Calculated properties

Ag1 Ni5 (Cmmm) by r2SCAN → magnetic moment 0.58 μ_B/atom
rhombohedral trinickel carbide, +2% biaxial strain parallel to (10-10), zero out-of-plane strain by r2SCAN → mean nearest-neighbor separation 1.880 Å, d_min(Ni–first shell) 1.877 Å, longest Ni bond length in the first coordination shell 1.889 Å
Mg4SSe3 (Cm) by evGW0@r2SCAN → theoretical minimum vertical band gap 4.702 eV
Co4 Ni1 Pt1 (P6/mmm) by PBEsol → magnetic moment 1.33 μ_B/atom
Ga1 N3 Sc2 (Immm) by PBEsol on HSE06 bands + spin-orbit coupling → direction-averaged μe at 300 K 199.2 cm2/V·s, mean μe in the strained plane at 300 K 152.5 cm2/V·s, μe at 300 K (⊥ strained plane) 292.7 cm2/V·s, directionally averaged hole mobility at 300 K 99.86 cm2/V·s, average hole drift mobility in the plane of strain at 300 K 92.12 cm2/V·s, p-type carrier mobility at 300 K, perpendicular to the plane of applied strain 115.3 cm2/V·s
zinc-blende InSb (F-43m), -2% uniaxial strain along [110] by r2SCAN → elastic strain energy 2.651 meV/atom, uniaxial tensile stress (negative in compression) -1.231 GPa
Nb5 Pb3 (Cmmm) by HISS → min. optical phonon freq. at Γ (imag. as negative) 81.38 cm^-1
Cs3RbSe2 (P-4m2) by PBEsol → theoretical minimum vertical band gap 1.820 eV